Compound & Case & Method & Remark & Reactive adsorption energy relative to the gas-phase molecule (negative = exothermic) [eV] \\
\hline
SiH2I2 adsorbed on OH/H2O-terminated GaN(0001), 3 OH and 1 H2O per 4 top Ga atoms & coverage 0.95 per nm², reacted: split into SiOH3I (with OH from the surface, unbound) and I (on Ga), 1 I-Si bond opened & rev-vdW-DF2//r²SCAN+rVV10 & not checked against measurements; the slab has an unscreened polarization field; the surface is metastable, as it has a lower form; other products may be lower & -1.55 \\
HBr(ads) on bare β-phase Si3N4(10-10) & coverage 0.76 per nm², reacted: split into Br (on Si) and H (on N), 1 Br-H bond opened & ωB97M-V//r²SCAN+rVV10 & not checked against measurements; other products may be lower & -4.25 \\
ClF3 on the clean wurtzite ZnO(10-10) surface & coverage 0.75 per nm², reacted: split into F2Cl (on O and Zn) and F (on Zn), 1 Cl-F bond opened & rev-vdW-DF2//r²SCAN+rVV10 & not checked against measurements; other products may be lower & -2.68 \\